We ran r2SCAN+rVV10 on an individual Au adatom on Mo(110) at +1.5% (tensile) in-plane biaxial strain (remark: not checked against measurements) and found that its lowest-barrier direction's hop activation energy is 0.233 eV.
We ran DFT-PBEsol on Si/Rh(111) (single adatom) (remark: the same calculation in r2SCAN+rVV10 missed its lab check on barriers) and found that its lowest-barrier direction's hop activation energy is 0.319 eV.